Computed values

Calculations on Ag$_{8}$CuNi [Cmmm] (-1.5% isotropic strain within the (001) plane) with PET-OMAD-S (machine-learned potential) yield a strain-induced change in total energy of 2.806 meV/atom and a mean in-plane stress (negative in compression) of -1.745 GPa. Calculations on BeZnCd4Te6 [Cm] with DFT-r2SCAN yield a crystallographic density D$_{x}$ of 5.647 g/cm3, an average distance from each atom to its closest neighbor of 2.632 Å, a length of lattice vector a of 7.739 Å, a b lattice parameter of 13.39 Å, a c-axis lattice parameter of 7.316 Å and a β (conventional cell) of 90.03 °.